Calculated properties

| Compound | Case | Theory | Remark | Isotropic hf interaction constant a of ⁶⁹Ga [MHz] | Dipolar hyperfine coupling T(⁶⁹Ga) (A∥ = A$_{iso}$ + 2T) [MHz] |
|---|---|---|---|---|---|
| α-GaN | cobalt substituting for gallium, charge +1, spin 5/2, about C3v symmetry, nucleus: Ga with 4 N at 1.94 to 1.95 Å, 4.51 Å from the atom with the most spin, mean of 3 alike | DD-PBE0 on HSE06 geometries | the isotropic part lacks core polarization | -0.85 | 0.17 |